Computed values

When a neutral Au vacancy (V_Au) in tetragonal Mg2AuAg (#123) (32-atom cell) is calculated with r2SCAN+D4, the average DOS within approximately ±0.4 eV of the Fermi level is 0.271 states/eV per atom. We ran rVV10 on a neutral Mo vacancy (V_Mo) (next to 3 S and 3 Se) in trigonal TaMoS3Se (#156) (36-atom cell) and found that its average DOS within approximately ±0.4 eV of the Fermi level is 0.545 states/eV per atom. We ran SOGGA11 on a neutral Ir vacancy (V_Ir) in tetragonal W2IrCo (#123) (32-atom cell) and found that its average DOS within approximately ±0.4 eV of the Fermi level is 0.761 states/eV per atom. We ran HISS on LaY2Pd9 (P4/mmm) and found that its average DOS within approximately ±0.4 eV of the Fermi level is 0.212 states/eV per atom. When a neutral Al-on-Ag antisite (Al_Ag) (site 1 of 3) in orthorhombic Ba2Ag4Ga3Al (#21) (30-atom cell) is calculated with DFT-PBEsol, the average DOS within approximately ±0.4 eV of the Fermi level is 0.561 states/eV per atom. We ran DFT-PBEsol on Al substituting for Si (next to 4 Co and 6 Si) in MoRuCoSi3 (R3m) (1 in 18) and found that its average DOS within approximately ±0.4 eV of the Fermi level is 0.393 states/eV per atom. When a Sb-for-As substitution (Sb_As) in monoclinic Sr2Mn3As2O2 (#12) (1 in 8) is calculated with DFT-PBEsol, the average DOS within approximately ±0.4 eV of the Fermi level is 0.497 states/eV per atom, the spin polarization near the Fermi level is -21.33 %, the total spin moment ms of the cell is 28.93 μ_B and the highest spin magnetic moment among all atomic sites is 3.343 μ_B. We ran DFT (r2SCAN) on a neutral Pt-on-Sc antisite (Pt_Sc) in tetragonal ScPt2Zn (#119) (36-atom cell) and found that its average DOS within approximately ±0.4 eV of the Fermi level is 0.388 states/eV per atom. We ran DFT-PBEsol on monoclinic Ta2AgCuAl2 (#6) (remark: doubtful: the average over energy may be far from the value at the Fermi level itself, and can even change the other way) and found that its average DOS within approximately ±0.4 eV of the Fermi level is 0.656 states/eV per atom. When a neutral H interstitial (H_i) in orthorhombic Nb4Mn3Fe (#47) (32-atom cell) is calculated with DFT (r2SCAN), the average DOS within approximately ±0.4 eV of the Fermi level is 0.519 states/eV per atom, the spin polarization near the Fermi level is 22.86 %, the total spin moment ms of the cell is 5.351 μ_B and the highest spin magnetic moment among all atomic sites is 1.909 μ_B. We ran DFT (r2SCAN) on Ta2W3Al6 (Amm2) and found that its average DOS within approximately ±0.4 eV of the Fermi level is 0.443 states/eV per atom. When a Ti-for-Zr substitution (Ti_Zr) in orthorhombic ZrIrGa2 (#63) (1 in 8) is calculated with hybrid DFT (HSE06), the average DOS within approximately ±0.4 eV of the Fermi level is 0.348 states/eV per atom. When monoclinic CuPAsN (#5) is calculated with hybrid DFT (HSE06), the average DOS within approximately ±0.4 eV of the Fermi level is 0.022 states/eV per atom. When tetragonal Sc4Ru3Pd (#123) is calculated with r2SCAN+rVV10, the average DOS within approximately ±0.4 eV of the Fermi level is 0.527 states/eV per atom. When Fe substituting for Co in CoIrF6 (R-3) (1 in 4) is calculated with BEEF-vdW, the average DOS within approximately ±0.4 eV of the Fermi level is 0.696 states/eV per atom, the spin polarization near the Fermi level is -50.89 %, the total spin moment ms of the cell is 16.99 μ_B and the highest spin magnetic moment among all atomic sites is 3.999 μ_B. We ran DFT-PBEsol on a Ga-for-Sn substitution (Ga_Sn) (site 3 of 3) in orthorhombic MgLa2Pt3Sn4 (#21) (1 in 12) and found that its average DOS within approximately ±0.4 eV of the Fermi level is 0.449 states/eV per atom.